Mo(110)/rock salt-structured NaCl(110) by r2SCAN+rVV10 with HSE06 band edges → n-type Schottky barrier height 1.79 eV
IrGe/4H-SiC(0001) interface by r2SCAN with HSE06 band edges (remark: this method failed its lab check) → n-type Schottky barrier height 1.73 eV, p-type Schottky barrier height 1.41 eV
VSe2/1L-GaTe junction by r2SCAN+rVV10 with HSE06 band edges (remark: this method failed a lab check: a barrier's change between two contacts, against spectra) → n-type Schottky barrier height 1.417 eV, p-type Schottky barrier height 0.705 eV
interface between amorphous Ti0.5Zr0.5O1.45N0.36 and GaN by r2SCAN with hybrid band edges (remark: a learned potential made the glass; this method failed a lab check: barrier for electrons) → conduction band offset of Ti0.5Zr0.5O1.45N0.36 with respect to GaN 0.768 eV
Pt2Si/InGaP2(110) interface by r2SCAN with HSE06 band edges (remark: this method failed a lab check: a barrier's change between two contacts on one III–V crystal; this method failed a lab check: a barrier's change between two nitrides or other such compounds on Si or Ge) → n-type Schottky barrier height 0.97 eV, p-type Schottky barrier height 0.76 eV
V2H/AlGaAs2(110) interface by r2SCAN with HSE06 band edges (remark: this method failed its lab check) → n-type Schottky barrier height 0.67 eV, p-type Schottky barrier height 1.07 eV
Gd5Si3/Si(111) interface, with interfacial Al by r2SCAN with HSE06 band edges (remark: this method failed its lab check; 4f levels left out) → n-type Schottky barrier height 0.38 eV, p-type Schottky barrier height 0.74 eV
P4/mmm MnPt(001) on Pnma Sb2Se3(100) by r2SCAN+rVV10 with HSE06 band edges (remark: this method failed a lab check: a barrier's change between two metals on one substrate) → n-type Schottky barrier height 0.07 eV, p-type Schottky barrier height 1.27 eV